Calculated properties

According to DFT (PBEsol), Sc2AsSe in P4/mmm has a density of states within about 0.2 eV of the Fermi energy of 0.391 states/eV per atom, a ⟨v$_F$⟩ of 6.265 10⁵ m/s, a G$_H$ of 58.48 GPa, a modulus of elasticity (Hill average) of 145.1 GPa, a C11 of 165.2 GPa and a C12 of 85.80 GPa.
At the hybrid DFT (HSE06) level, HfTi$_3$C$_2$As$_2$ in P3m1 shows a density of states within about 0.2 eV of the Fermi energy of 0.503 states/eV per atom.
According to DFT (r2SCAN), the Zr-Cu-Ag compound ZrCuAg$_2$ in I4/mmm has a density of states within about 0.2 eV of the Fermi energy of 0.593 states/eV per atom, a ⟨v$_F$⟩ of 3.989 10⁵ m/s, a polarization-averaged intraband plasma energy of 4.237 eV, an ω$_p$ (basal plane) of 4.738 eV, a ħω_p,c of 2.995 eV and a bulk resistivity × MFP, directional mean of 13.37 10⁻¹⁶ Ω m².
At the DFT-LDA level, Mo$_2$CoB$_2$ (molybdenum cobalt boride) in Immm shows a density of states within about 0.2 eV of the Fermi energy of 0.535 states/eV per atom.